DFT results

[r2SCAN+rVV10] Co(0001) (clean surface), Ge atom (bonded to 4 Co of the surface) of reacted GeCl4 (split into Ge (on Co) and 4 × Cl (on Co)), coverage 1.19 per nm² (remark: other products may be lower): shortest bond length Ge-Co (to the surface) = 2.30 Å, longest bond length Ge-Co (to the surface) = 2.84 Å, height above the adsorbate-free surface's top heavy atom = 1.9 Å